First-principles data

According to MACE-MPA-0 (machine-learned potential), LiYSSe (Cmm2, orthorhombic) has a Hill-averaged shear modulus GH of 28.82 GPa, an E_Hill of 73.57 GPa, a Poisson's ratio (Hill) of 0.276, an aggregate compressional wave velocity VP of 4.993 km/s, an isotropic aggregate VS of 2.777 km/s and a Debye temperature (elastic) of 323.9 K.

At the PET-OMat-S (machine-learned potential) level, Ti2RuSi2 (P4/mbm) shows a Hill-averaged shear modulus GH of 93.97 GPa, an E_Hill of 237.6 GPa, a C11 of 320.1 GPa, a C12 of 150.5 GPa, a C13 of 110.0 GPa and a C33 of 194.7 GPa.

According to PET-OMAD-S (machine-learned potential), ScYSb2 (R-3m, rhombohedral) has a Hill-averaged shear modulus GH of 37.49 GPa, an E_Hill of 94.43 GPa, a C11 of 112.3 GPa, a C12 of 35.57 GPa, a C13 of 48.54 GPa and a C33 of 98.50 GPa.

According to PET-OMAD-S (machine-learned potential), Al2YSc3N6 (P-3m1, trigonal) has a Hill-averaged shear modulus GH of 127.3 GPa, an E_Hill of 315.9 GPa, a C11 of 377.3 GPa, a C12 of 126.6 GPa, a C13 of 97.61 GPa and a C33 of 432.2 GPa.

According to PET-OMAD-S (machine-learned potential), ordered Mg0.5Hg0.5S (P-4m2, tetragonal) has a Hill-averaged shear modulus GH of 16.14 GPa, an E_Hill of 44.26 GPa, a C11 of 86.38 GPa, a C12 of 38.25 GPa, a C13 of 50.95 GPa and a C33 of 63.46 GPa.

At the PET-OMAD-S (machine-learned potential) level, HgSr3F8 (Pm-3m, cubic) shows a Hill-averaged shear modulus GH of 20.71 GPa, an E_Hill of 57.11 GPa, a maximum phonon frequency at Γ (simulation cell) of 343.2 cm⁻¹, a Poisson's ratio (Hill) of 0.379, an aggregate compressional wave velocity VP of 4.392 km/s and an isotropic aggregate VS of 1.939 km/s.

According to r²SCAN, ordered GaAs0.5Sb0.5 (Pmm2, orthorhombic) has a Hill-averaged shear modulus GH of 39.16 GPa, an E_Hill of 96.85 GPa, a Poisson's ratio (Hill) of 0.236, a Vickers hardness (empirical model) of 5.913 GPa, an aggregate compressional wave velocity VP of 4.571 km/s and an isotropic aggregate VS of 2.685 km/s.

At the PBEsol level, Mg2TeSe (P4/mmm) (1 + 1 superlattice) shows a Hill-averaged shear modulus GH of 37.26 GPa, an E_Hill of 91.64 GPa, a Poisson's ratio (Hill) of 0.230, an aggregate compressional wave velocity VP of 4.814 km/s, an isotropic aggregate VS of 2.852 km/s and a Debye temperature (elastic) of 330.1 K.

At the PBEsol level, BAl2N3 (Cmc21, orthorhombic) shows a Hill-averaged shear modulus GH of 155.2 GPa, an E_Hill of 384.8 GPa, a Poisson's ratio (Hill) of 0.240, a Vickers hardness (empirical model) of 23.43 GPa and an aggregate compressional wave velocity VP of 11.58 km/s.

At the PBEsol level, Zn2Mg3STe4 (Cm, monoclinic) shows a Hill-averaged shear modulus GH of 16.52 GPa, an E_Hill of 44.12 GPa, a Poisson's ratio (Hill) of 0.335, an aggregate compressional wave velocity VP of 3.932 km/s and an isotropic aggregate VS of 1.959 km/s.

At the BEEF-vdW level, BiSnSe3 (R-3, rhombohedral) shows a Hill-averaged shear modulus GH of 7.85 GPa, an E_Hill of 19.83 GPa, a C11 of 54.65 GPa, a C12 of 17.11 GPa and a C13 of 4.54 GPa.

At the PBEsol level, MoCaSe4 (I41/a, tetragonal) shows a Hill-averaged shear modulus GH of 7.89 GPa, an E_Hill of 22.13 GPa, a C11 of 60.03 GPa, a C12 of 31.95 GPa, a C13 of 29.67 GPa and a C33 of 41.98 GPa.